MgRuCuSn [F-43m] was studied in PET-OMat-S (machine-learned potential), where its shear modulus (Hill average) equals 25.88 GPa, its Young's modulus (Hill average) equals 72.33 GPa, its elastic constant C11 equals 122.2 GPa, its elastic constant C12 equals 115.3 GPa, its elastic constant C44 equals 70.42 GPa and its Poisson's ratio (Hill average) equals 0.398.
Within DFT (LDA), VNbSc2O7 [Cm] is found to have a net magnetic moment of 0.2 μB per atom.
Al5P3Sb2 [R3m] was studied in DFT-r2SCAN, where its mean electron effective mass equals 0.36 electron masses.
Within DFT-PBEsol, AlIn3As2Sb2 [P3m1] (at 2 GPa) is found to have a volume of 29 Å³ per atom.